Calculated properties

Q: What does r²SCAN give for the (11-20) surface of Co2Pt2Ni3 (space group R3m) (3.9 Å film)?
A: The electronic density of states near the Fermi level (within about 0.2 eV) is 0.903 states/eV per atom, the electron spin polarization in an energy window around EF is -59.76 % and the maximum local spin moment is 2.203 μ_B.

Q: What does r²SCAN+SOC give for tetragonal Pd1 Pt8 (space group I4/mmm)?
A: The electronic density of states near the Fermi level (within about 0.2 eV) is 1.622 states/eV per atom.

Task: estimate the r²SCAN result for trigonal Ni3 Pt2 Sn4 (space group P3m1).
Answer: electronic density of states near the Fermi level (within about 0.2 eV) 0.426 states/eV per atom

Task: estimate the LDA result for the (010) orthorhombic Ge6 Ni1 Y2 surface (space group Amm2) (5.9 Å slab).
Answer: electronic density of states near the Fermi level (within about 0.2 eV) 0.557 states/eV per atom

Q: What does optB88-vdW give for the (001) surface of B19 MoRh (space group Pmma) (4.8 Å film)?
A: The electronic density of states near the Fermi level (within about 0.2 eV) is 1.331 states/eV per atom.

Q: What does r²SCAN give for the (11-20) hexagonal Mn1 Mo1 P2 surface (space group P63/mmc) (4.8 Å slab)?
A: The electronic density of states near the Fermi level (within about 0.2 eV) is 0.479 states/eV per atom, the electron spin polarization in an energy window around EF is -5.75 % and the maximum local spin moment is 3.588 μ_B.

Task: estimate the vdW-DF2 result for a sheet of orthorhombic Mo1 Se4 Ta1 (space group Pmma) (number of layers: 2).
Answer: electronic density of states near the Fermi level (within about 0.2 eV) 0.621 states/eV per atom

Task: estimate the r²SCAN+D3(BJ) result for a sheet of trigonal Hf1 Te6 Ti2 (space group P-31m) (number of layers: 4).
Answer: electronic density of states near the Fermi level (within about 0.2 eV) 0.379 states/eV per atom

Q: What does GGA-PBEsol give for the (100) tetragonal Ag1 Au1 Zr2 surface (space group I4/mmm) (8.5 Å slab) (remark: doubtful)?
A: The electronic density of states near the Fermi level (within about 0.2 eV) is 1.347 states/eV per atom.

Task: estimate the HISS result for a (10-10) film of Zr6VGa2 (about 13 Å thick (on the ordered crystal's own axes)).
Answer: electronic density of states near the Fermi level (within about 0.2 eV) 0.736 states/eV per atom

Q: What does PBEsol+SOC give for a (110) film of Pt4 Rh1 (thickness ≈ 9 Å, indexed as {210} in the underlying cubic cell, Ni substituted for the outermost Pt)?
A: The electronic density of states near the Fermi level (within about 0.2 eV) is 1.832 states/eV per atom, the maximum local spin moment is 0.442 μ_B and the maximum absolute m_orb over all atomic sites is 0.042 μ_B.

Q: What does r²SCAN give for hexagonal Ga3 Ge2 Ni1 Sc3 (space group P-62m)?
A: The electronic density of states near the Fermi level (within about 0.2 eV) is 0.496 states/eV per atom.

Task: estimate the vdW-DF3-opt1 result for the (101) tetragonal indium monobismuthide surface (space group P4/nmm) (13.8 Å slab) (remark: doubtful).
Answer: electronic density of states near the Fermi level (within about 0.2 eV) 0.364 states/eV per atom

Task: estimate the r²SCAN result for the (110) tetragonal Al1 Rh4 surface (space group I4/m) (8.4 Å slab).
Answer: electronic density of states near the Fermi level (within about 0.2 eV) 1.198 states/eV per atom

Q: What does r²SCAN+SOC give for the (010) orthorhombic ordered Ta0.5Nb0.5W3 surface (space group Imm2) (9.0 Å slab)?
A: The electronic density of states near the Fermi level (within about 0.2 eV) is 0.624 states/eV per atom.

Task: estimate the HSE result for cubic Bi1 Ho1 Ni1 (space group F-43m).
Answer: electronic density of states near the Fermi level (within about 0.2 eV) 1.728 states/eV per atom, electron spin polarization in an energy window around EF -82.84 % and maximum local spin moment 3.500 μ_B

Q: What does GGA-PBEsol give for the (100) tetragonal Au1 Cu2 Zn1 surface (space group I-4m2) (3.8 Å slab)?
A: The electronic density of states near the Fermi level (within about 0.2 eV) is 0.353 states/eV per atom.

Task: estimate the MS-B86bl result for the (10-10) hexagonal Al1 Ru1 Zr1 surface (space group P-62m) (21.0 Å slab).
Answer: electronic density of states near the Fermi level (within about 0.2 eV) 0.675 states/eV per atom

Task: estimate the optB88-vdW result for the (100) tetragonal Ge2 Nb3 surface (space group P4/mbm) (10.2 Å slab).
Answer: electronic density of states near the Fermi level (within about 0.2 eV) 0.710 states/eV per atom

Task: estimate the HSE result for the (001) monoclinic N3 Y2 Zr2 surface (space group C2/m) (11.1 Å slab).
Answer: electronic density of states near the Fermi level (within about 0.2 eV) 0.447 states/eV per atom

Task: estimate the HSE12s+SOC result for BaScAu (space group P4/nmm).
Answer: electronic density of states near the Fermi level (within about 0.2 eV) 1.074 states/eV per atom

Task: estimate the LDA result for tetragonal Ag1 Cu1 Y1 (space group I4mm).
Answer: electronic density of states near the Fermi level (within about 0.2 eV) 0.438 states/eV per atom and mean magnitude of the group velocity on the Fermi surface 5.572 10⁵ m/s

Q: What does HSE give for the (100) tetragonal Ag2 Ba1 In1 Se4 surface (space group I-42m) (3.6 Å slab)?
A: The electronic density of states near the Fermi level (within about 0.2 eV) is 1.037 states/eV per atom.

Q: What does r²SCAN give for ScAu3 (space group Pmmn)?
A: The electronic density of states near the Fermi level (within about 0.2 eV) is 0.381 states/eV per atom.

Q: What does WC give for tetragonal Ca1 Cu4 Zn4 (space group I4/m)?
A: The electronic density of states near the Fermi level (within about 0.2 eV) is 0.370 states/eV per atom.

Q: What does HSEsol give for the (110) cubic Ag1 Bi1 Mg1 surface (space group F-43m) (16.4 Å slab)?
A: The electronic density of states near the Fermi level (within about 0.2 eV) is 0.141 states/eV per atom.

Task: estimate the r²SCAN+D3(BJ) result for monoclinic Hf1 Se3 Te1 V1 (space group Cm).
Answer: electronic density of states near the Fermi level (within about 0.2 eV) 0.388 states/eV per atom, electron spin polarization in an energy window around EF 61.22 % and maximum local spin moment 1.628 μ_B

Q: What does EV93 give for the (010) surface of Nb4W3 (space group Cm) (6.4 Å film)?
A: The electronic density of states near the Fermi level (within about 0.2 eV) is 1.169 states/eV per atom.

Task: estimate the vdW-DF3-opt2 result for a (010) film of Hf2S3 (about 11 Å thick, with Te for the outermost S).
Answer: electronic density of states near the Fermi level (within about 0.2 eV) 0.381 states/eV per atom

Q: What does LDA give for orthorhombic As1 S1 Zr1 (space group Immm)?
A: The electronic density of states near the Fermi level (within about 0.2 eV) is 0.195 states/eV per atom.

Task: estimate the r²SCAN result for the (100) orthorhombic Ge1 V5 surface (space group Cmmm) (8.2 Å slab).
Answer: electronic density of states near the Fermi level (within about 0.2 eV) 0.933 states/eV per atom

Task: estimate the GGA-PBEsol result for the (100) tetragonal Cu1 Mg4 Rh3 surface (space group I4/mmm) (8.7 Å slab).
Answer: electronic density of states near the Fermi level (within about 0.2 eV) 0.477 states/eV per atom